DD-RSH-CAM predicts that an Ag-for-As substitution in monoclinic As<sub>2</sub>Se<sub>3</sub> (space group C2/m, No. 12) (at the 4i position with 6 Se nearest neighbours at 2.68 Å on average) has a shortest Ag–Se bond length, q = 0 of 2.62 Å, an Ag off-site displacement, q = 0 of 0.06 Å, a shortest Ag–Se bond length, q = -1 of 2.60 Å, an Ag off-site displacement, q = -1 of 0.05 Å, a shortest Ag–Se bond length, q = -2 of 2.63 Å and an Ag off-site displacement, q = -2 of 0.50 Å.